Computed values

| crystal | symmetry | expt. | method | calculated bandgap energy [eV] |
|---|---|---|---|---|
| manganese titanium oxide (MnTi₂O₆) | Cmmm, no. 65 | - | HSE06 | 1.8 |
| BiO(IO3) | Pca21 | optical gap = 3.17 eV (powder, indirect, hydrothermal 72 h, 52 nm crystallites, diffuse reflectance Tauc plot) | HSE06 | 3.6 |